{"compound": "CH3CH2CH2* → CH3CHCH2* + H* on the Si-terminated NbSi2(10-12) surface", "method": "harmonic transition-state theory on r²SCAN+rVV10//rev-vdW-DF2", "remark": "the same calculation in rev-vdW-DF2 missed its lab check on barriers", "log10 of the rate constant of the forward reaction in s⁻¹ at 200 °C": -2.1, "log10 of the rate constant of the forward reaction in s⁻¹ at 300 °C": 0.5, "log10 of the rate constant of the forward reaction in s⁻¹ at 400 °C": 2.3, "log10(k_rev/s⁻¹) at 300 °C, per site at unit coverages": 1.8}
{"compound": "cyclo[C(CHC)CCHCHCH]* -> cyclo[C(CHC)CCCHCH]* + H* on Al-terminated RuAl(100)", "method": "harmonic transition-state theory on r²SCAN+rVV10//rev-vdW-DF2", "remark": "the same calculation in rev-vdW-DF2 missed its lab check on barriers", "log10 of the rate constant of the forward reaction in s⁻¹ at 200 °C": 0.4, "log10 of the rate constant of the forward reaction in s⁻¹ at 300 °C": 2.8, "log10 of the rate constant of the forward reaction in s⁻¹ at 400 °C": 4.5, "log10(k_rev/s⁻¹) at 300 °C, per site at unit coverages": 5.0}
{"compound": "*SiF3CH3 → *SiF2CH3 + *F on t-MoSi2(112) (tetragonal phase, Si-terminated)", "method": "harmonic transition-state theory on rev-vdW-DF2", "remark": "this method missed its lab check on barriers", "log10 of the rate constant of the forward reaction in s⁻¹ at 200 °C": 1.6, "log10 of the rate constant of the forward reaction in s⁻¹ at 300 °C": 3.4, "log10 of the rate constant of the forward reaction in s⁻¹ at 400 °C": 4.7, "log10(k_rev/s⁻¹) at 300 °C, per site at unit coverages": -2.6, "log10 of the reactive uptake coefficient per gas-surface collision at T = 300 °C": -9.7}
{"compound": "cyclo[CH2CH2CHCHCH2CHCHCH]* → cyclo[CH2CHCHCHCH2CHCHCH]* + H* on Al-terminated θ-CuAl2(001)", "method": "harmonic transition-state theory on optB88-vdW//rev-vdW-DF2", "remark": "the same calculation in rev-vdW-DF2 missed its lab check on barriers", "log10 of the rate constant of the forward reaction in s⁻¹ at 200 °C": 2.5, "log10 of the rate constant of the forward reaction in s⁻¹ at 300 °C": 4.3, "log10 of the rate constant of the forward reaction in s⁻¹ at 400 °C": 5.6, "log10(k_rev/s⁻¹) at 300 °C, per site at unit coverages": 4.6}